{"formula": "a-InGaZnO₄ (cooling rate 270 K/ps)", "case": "O atom (bonded to 1 In, 1 Ga and 1 Zn; 3.43 Å from the defect) at an O vacancy holding one H (charge -1; as H on metal; the missing O was bonded to 1 In, 1 Ga and 2 Zn; nearest metals Ga at 1.9 Å, Zn at 2.1 Å, In at 2.3 Å, Ga at 2.4 Å and Zn at 2.5 Å)", "xc": "HSE06 on r2SCAN geometries", "remark": "such values missed their lab check; a learned potential made the glass; metals trap two of the electrons, and in HSE06 such forms are almost never as stable as charge +1", "quadrupole coupling C_Q of ¹⁷O [MHz]": 5.41}